Task: estimate the r²SCAN result for a pair of substitutional Al and Cl atoms on the Cu sublattice of cubic Cu [#225] (108-site supercell, 2.94 Å apart, on lattice sites 2.53 Å apart, sharing no host neighbours).
Answer: change in the relaxation volume on pairing 0.8 Å³, largest displacement of a host atom 0.15 Å, Bader charge of Al 1.64 e, shortest Al-Cu distance 2.49 Å, displacement of Al off the lattice site 0.10 Å and Bader charge of Cl -0.63 e

Task: estimate the r²SCAN result for interstitial oxygen paired with off-centre substitutional sulfur on the aluminum site in cubic Al [#225] (108-site cell, pair separation 4.99 Å, no common host neighbours, O with 4 and S with 5 Al neighbours).
Answer: change in the relaxation volume on pairing -0.2 Å³, largest displacement of a host atom 0.20 Å, Bader charge of O -1.86 e, shortest O-Al distance 1.86 Å, Bader charge of S -1.82 e and shortest S-Al distance 2.33 Å

Q: What does r²SCAN give for the Mo_Al + O_i defect complex in tetragonal CuAl2 [#140] (θ phase structure, 96-site supercell, 2.24 Å apart, sharing no host neighbours, O beside 3 Al)?
A: The change in the relaxation volume on pairing is 2.6 Å³, the largest displacement of a host atom is 0.22 Å, the Bader charge of Mo is -0.30 e, the shortest Mo-Cu distance is 2.60 Å, the displacement of Mo off the lattice site is 0.31 Å and the Bader charge of O is -1.72 e.

Task: estimate the r²SCAN result for the defect pair formed by two off-centre O-on-Ir substitutionals in cubic Ir [#225] (108-site supercell, 5.82 Å apart, on lattice sites 4.72 Å apart, sharing no host neighbours, each O beside 3 Ir).
Answer: change in the relaxation volume on pairing 0.3 Å³, largest displacement of a host atom 0.13 Å, Bader charge of O (the lower of its 2 distinct values) -0.80 e, Bader charge of O (the higher of its 2 distinct values) -0.79 e, shortest O-Ir distance 2.00 Å and displacement of O off the lattice site (the lower of its 2 distinct values) 1.12 Å

Task: estimate the r²SCAN result for the Al-F complex (substitutional Al and off-center substitutional F on two Mo sites) in cubic Mo [#229] (cell with 108 lattice sites, actual separation 1.99 Å, nominal site separation 2.73 Å, 1 bridging host atom, F 3-fold coordinated to Mo).
Answer: change in the relaxation volume on pairing 0.1 Å³, largest displacement of a host atom 0.09 Å, Bader charge of Al 1.20 e, shortest Al-Mo distance 2.69 Å, displacement of Al off the lattice site 0.07 Å and Bader charge of F -0.88 e

Task: estimate the r²SCAN result for the Al_Rh + O_i defect complex in cubic Rh [#225] (108-site cell, d_pair = 3.22 Å, 2 host neighbors in common, CN(O–Rh) = 4).
Answer: change in the relaxation volume on pairing 0.1 Å³, largest displacement of a host atom 0.27 Å, Bader charge of Al 2.04 e, shortest Al-Rh distance 2.65 Å, displacement of Al off the lattice site 0.04 Å and Bader charge of O -0.85 e

Q: What does r²SCAN give for the Al-H pair (Al on Ru's site and interstitial H) in Ru [P63/mmc] (96-site supercell, 4.28 Å apart, sharing 1 host neighbour, H beside 6 Ru)?
A: The change in the relaxation volume on pairing is -0.1 Å³, the largest displacement of a host atom is 0.04 Å, the Bader charge of Al is 2.01 e, the shortest Al-Ru distance is 2.66 Å, the displacement of Al off the lattice site is 0.01 Å and the Bader charge of H is -0.20 e.

Q: What does r²SCAN give for a pair of substitutional In and Pd atoms on the Ag sublattice of cubic Ag [#225] (separated by 4.12 Å, their lattice sites by 4.11 Å, 4 host atoms adjacent to both, 108-site supercell)?
A: The change in the relaxation volume on pairing is 0.5 Å³, the largest displacement of a host atom is 0.04 Å, the Bader charge of In is 0.47 e, the shortest In-Ag distance is 2.92 Å, the displacement of In off the lattice site is 0.00 Å and the Bader charge of Pd is -0.24 e.